Formula & System & Method & Remark & Result \\
\hline
AlN & Ge incorporated on the Al sublattice neighboring Li incorporated on the Al sublattice (GeAl–LiAl), charge 0, spin 1/2, about Cs symmetry, nucleus: N with 4 Al at 1.89 to 1.91 Å, 2.88 Å from the atom with the most spin, mean of 2 alike & r2SCAN on HSE06 geometries & - & ¹⁴N quadrupole coupling constant e²qQ/h 0.20 MHz; spin density integrated over the atom's Voronoi cell 0.047 electrons \\
h-BN & B antisite on the N site neighboring a N antisite on the B site (BN–NB), at the measured lattice, charge +1, spin 1/2, about Cs symmetry, nucleus: N with 1 N at 1.34 Å and 2 B at 1.45 to 1.54 Å, with the most spin & hybrid DFT (HSE06) & the sign means little, as η is near 1 & ¹⁴N quadrupole coupling constant e²qQ/h 3.04 MHz; EFG asymmetry parameter η 0.91 \\